According to EAM (force field), AgCu3Al2 (space group P3m1) has an elastic stiffness c44 of 28.39 GPa, a Hill-averaged Poisson ratio of 0.373, a speed of sound (longitudinal, polycrystalline) of 4.720 km s⁻¹, a polycrystalline shear wave velocity of 2.124 km s⁻¹ and a Debye temperature from elastic constants of 292.2 K.
At the PBEsol level, Mg3ZnS2Se2 (space group Pm) shows a formation energy of -1.15 eV/atom.
At the r²SCAN level, neutral Mo on the La site (Mo_La) in La2MoO6 (space group P21/c) (calculated in a cell of 36 atoms) shows a total magnetization of the cell of 3 Bohr magnetons.
According to MACE-MPA-0 (machine-learned potential), HfO2 (space group P4/nbm) has a formation energy of -3.68 eV/atom. As measured, HfO2 (hafnia) has a formation enthalpy of -1113 kJ/mol (298.15 K).
At the HSE06 level, a Ca substitutional on La (Ca_La) in La2C2N4O (space group C2/c) (1/8 substitution) shows a calculated largest energy gap near the Fermi level of 4.558 eV and a calculated energy gap between occupied and unoccupied states of 0.000 eV.
According to EAM (force field), WPt8 (space group I4/mmm) has a Hill-averaged shear modulus GH of 49.84 GPa, a Hill-averaged Young's modulus of 140.1 GPa, an elastic stiffness c11 of 331.1 GPa, an elastic stiffness c12 of 189.5 GPa, an elastic stiffness c13 of 223.2 GPa and an elastic stiffness c33 of 286.4 GPa.
At the HSE12 level, a neutral missing Ba atom (v_Ba) in BaZnCl4 (space group Pbcn) (calculated in a cell of 24 atoms) shows a calculated largest energy gap near the Fermi level of 5.585 eV, a calculated energy gap between occupied and unoccupied states of 0.000 eV, a total magnetization of the cell of 2 Bohr magnetons and a highest spin magnetic moment among all atomic sites of 0.298 Bohr magnetons.
At the HSE06 level, a Pb substitutional on Al (Pb_Al) in ordered Hf0.5Ti1.5Al (space group P-3m1) (1/12 substitution) shows a near-Fermi-level density of states (DOS, window half-width ≈ 0.4 eV) of 0.675 states/eV per atom.
At the MS1 level, In5Ga2Sb7 (space group F222) shows a near-Fermi-level density of states (DOS, window half-width ≈ 0.4 eV) of 0.423 states/eV per atom.
According to r²SCAN, Sn substituting for Ge in ZnGeAs2 (space group P-4m2) (1 in 8) has a unit-cell edge length a of 4.003 Å, a unit-cell parameter c of 5.703 Å, a mean dopant-site bond length (CN = 4) of 2.620 Å and a volume change per atom of 1.445 %.
At the r²SCAN level, a Li substitutional on Al (Li_Al) in Mn2CoAl (space group F-43m) (1/8 substitution) shows a total magnetization of the cell of 62 Bohr magnetons and a highest spin magnetic moment among all atomic sites of 3.599 Bohr magnetons.
At the MACE-MPA-0 (machine-learned potential) level, Y substituting for Cr in Cr2GaC MAX phase (space group P63/mmc) (1 in 16) shows a substitutional energy of 0.57 eV.
According to HSE03, a sheet of Zr2NbSe6 (space group C2/m) (2 layers) (remark: doubtful) has an electron work function of 5.22 eV.
According to PBEsol, Mg2YPd4Al (space group R-3m) has a formation energy of -0.78 eV/atom.
At the r²SCAN level, a Ga substitutional on Ge (Ga_Ge) in WMoGeSi3 (space group Cmcm) (25% Ga-doped) shows a near-Fermi-level density of states (DOS, window half-width ≈ 0.4 eV) of 0.202 states/eV per atom.
At the HSE06 level, a (100) film of La2SnSe5 (about 12 Å thick (on the ordered crystal's own axes), with S for the outermost Se) shows a calculated VBM–CBM gap of 0.00 eV.
At the r²SCAN level, RbMgMnCl6 (space group C2) shows a highest spin magnetic moment among all atomic sites of 3.764 Bohr magnetons.
At the BLYP level, Y3Rh3In2 (space group P63/mcm) shows a near-Fermi-level density of states (DOS, window half-width ≈ 0.4 eV) of 0.660 states/eV per atom.
According to PBEsol, VMnFeCo (space group F-43m) (remark: doubtful) has a near-Fermi-level density of states (DOS, window half-width ≈ 0.4 eV) of 0.745 states/eV per atom, a degree of spin polarisation around EF of -23.69 % and a highest spin magnetic moment among all atomic sites of 2.164 Bohr magnetons.
At the MGGAC level, neutral Te on the Tl site (Te_Tl) (8-fold site) in AgTl3Te2 (space group P21/c) (calculated in a cell of 24 atoms) shows a calculated largest energy gap near the Fermi level of 0.919 eV and a calculated energy gap between occupied and unoccupied states of 0.000 eV.
According to r²SCAN, a neutral missing As atom (v_As) (site 4 of 4) in Ga7P3As4 (space group Imm2) (calculated in a cell of 28 atoms) has a mean outward relaxation of the nearest neighbours around the defect of -0.186 Å and a largest atomic shift in the host crystal of 0.893 Å.
According to HSE06, Zr6RuSe2 (space group P-62m) has a V/N of 19.7 Å^3/atom.
At the r²SCAN level, GaO (space group Imm2) shows a unit-cell edge length a of 3.082 Å, a unit cell dimension b of 8.151 Å, a unit-cell parameter c of 4.870 Å, a D_calc of 4.653 g/cm^3, an average distance from each atom to its closest neighbor of 1.891 Å and a min. internuclear distance of 1.891 Å.
At the PBEsol level, Fe substituting for Pt (site 3 of 3) in Y2TaPt4Ge3 (space group C222) (1 in 12) shows a near-Fermi-level density of states (DOS, window half-width ≈ 0.4 eV) of 0.622 states/eV per atom.